Calculated properties

Calculations on Fe<sub>6</sub>GeLiSi<sub>3</sub> [No. 160] with PW91 yield a DOS near E<sub>F</sub> (about ±0.4 eV) of 0.746 states/eV per atom, a spin polarization around the Fermi energy of -58.16 % and a maximum atom-resolved spin moment of 1.546 μB.
With DFT (r2SCAN), we obtain for Hf-site Zr (next to 6 C) in C<sub>3</sub>Hf<sub>4</sub>N [No. 166] (-0.5% biaxial strain in the (0001) plane (cubic {111}), 25% Zr substitution) a DOS near E<sub>F</sub> (about ±0.4 eV) of 0.142 states/eV per atom.
Calculations on the (11-20) surface of MgCdS2 [R-3m] (15.2 Å film) with HSE06@PBE yield an EA of 3.95 eV.
Calculations on the (100) surface plane of BaBiSr [No. 139] (thickness t = 10.2 Å) with DFT-LDA (remark: doubtful: it includes the strain energy of another functional's geometry) yield a surface formation energy of 0.59 J/m^2.
With DFT (PBEsol), we obtain for Ti-site Zr in NaO<sub>2</sub>Ti [No. 160] (1 out of 7) a DOS near E<sub>F</sub> (about ±0.4 eV) of 0.407 states/eV per atom.
Calculations on MgCo6Si5Ge [P-6m2] with DFT-LDA (remark: doubtful: it includes the strain energy of another functional's geometry) yield a ΔH<sub>mix</sub> relative to MgCo<sub>6</sub>Ge<sub>6</sub> (P6/mmm) and MgCo<sub>6</sub>Si<sub>6</sub> (P6/mmm) of 12.50 meV atom⁻¹.
Calculations on Co-site Ru in CoNiSi<sub>6</sub>Ti [No. 156] (1 out of 4) with DFT (r2SCAN) yield a substitution energy of 0.67 eV.
With DFT (PBEsol), we obtain for the (100) surface plane of ordered Sn<sub>0.5</sub>Si<sub>0.5</sub>O<sub>2</sub> [No. 82] (thickness t = 7.9 Å) an EA of 5.36 eV.
Calculations on a (111) film of Ag3Au (about 7 Å thick, with Cd for the outermost Ag) with DFT (PBE) yield a DOS near E<sub>F</sub> (about ±0.2 eV) of 0.325 states/eV per atom.
Calculations on a neutral O interstitial in Sc2InN3 [Immm] (under +2.4% of biaxial strain in the (001) plane ({110} on the underlying cubic axes), 30-atom cell, from the pure elements) with DFT (PBE) (remark: doubtful: it includes the strain energy of another functional's geometry) yield a defect formation energy of 0.74 eV.
Calculations on P-site Ge in BaCd<sub>2</sub>P<sub>2</sub> [No. 164] (1 out of 12) with DFT (PBEsol) yield a cell parameter a of 4.385 angstrom, a c-axis length of 7.500 angstrom, an average of the 4 shortest interatomic distances from the doping site of 2.691 angstrom and a per-atom volume change ΔV/V<sub>0</sub> of 0.651 %.
With DFT-LDA, we obtain for the (11-20) surface of AlBNAs [R3m] (4.9 Å film) (remark: doubtful: it includes the strain energy of another functional's geometry) a surface formation energy of 1.57 J/m^2.
Calculations on a freestanding sheet of cadmium chloride [No. 166] (1L) with hybrid DFT (HSE06) yield an ionisation energy of 8.89 eV.
Calculations on a neutral Li-site vacancy in lithium iron arsenide [No. 129] (24 atoms per supercell, pure elements as reference) with DFT (PBEsol) (remark: doubtful) yield a defect formation energy of 1.50 eV.
Calculations on the (0001) surface of C40 VSi2 [P6222] (4.2 Å film) with DFT-LDA yield a DOS near E<sub>F</sub> (about ±0.2 eV) of 0.798 states/eV per atom.
With PET-MAD-S 1.6 (machine-learned potential), we obtain for Al4As3F3 [Cm] a volume of 18.0 Å³ per atom.